DFT-r2SCAN predicts that CuCaSrSF3 [P4/nmm, #129] has a mean atomic volume of 15 A^3/atom.
r²SCAN+rVV10 gives the YCsTe4 (001) surface [P4/nbm, #125] a valence band maximum below the vacuum level of 1.1 eV.
r²SCAN+D4 gives β-MoTe2 an area-averaged γ of the equilibrium crystal shape (ECS) of 0.32 J m-2, a fraction of the Wulff shape covered by the predominant {hkl} family of 62 %, a flatness of the Wulff construction of 3.85, an elongation of the equilibrium crystal shape of 1.06, a sphericity of the Wulff shape of 0.69 and a formation energy of a 5 nm nanoparticle of -0.204 eV atom⁻¹.
DFT-r2SCAN predicts that Ag13Zn2 [P-1] has a formation enthalpy of 0.0 eV atom⁻¹.
DFT-r2SCAN gives Nd8O9Se3 [P21/m, #11] a formation enthalpy of -3.3 eV atom⁻¹.
r²SCAN+U predicts that Hf3W2P6O24 [R3, #146] has a formation enthalpy of -2.8 eV atom⁻¹.
DFT-HSE06 gives AlInTe2 [P63mc, #186] a computed VBM–CBM gap of 1.3 eV.
DFT-r2SCAN predicts that V2Ca2O7 [P41212, #92] has a self-trapping energy E_ST for electrons of 0.75 eV, an electron polaron level below the CBM of 1.69 eV and a self-trapping energy E_ST of an electron polaron on a metal or metalloid atom of 0.75 eV.